First-principles data

Task: estimate the PBEsol result for Co grain-boundary diffusion in the Σ = 11 (113)[1-10] symmetric tilt GB of FCC Ir (remark: the same calculation in r2SCAN missed its lab check).
Answer: energy change on segregation from the lowest-energy site in bulk Ir (negative if energetically favourable) -0.11 eV